Simulation summary

| crystal | space group | theory | shear modulus (VRH average) [GPa] | Young's modulus (Voigt–Reuss–Hill average) [GPa] | single-crystal elastic constant C11 [GPa] | single-crystal elastic constant C12 [GPa] | single-crystal elastic constant C13 [GPa] | single-crystal elastic constant C33 [GPa] |
|---|---|---|---|---|---|---|---|---|
| TaMoSi2C4 | P3m1 | PET-OMat-S (machine-learned potential) | 81.62 | 215.6 | 334.6 | 115.5 | 122.5 | 425.6 |
| rhombohedral ordered Zr₀.₇₅Ti₀.₂₅Te₂ | R3̄m | rVV10 | 11.33 | 29.97 | 65.56 | 17.12 | 14.49 | 38.08 |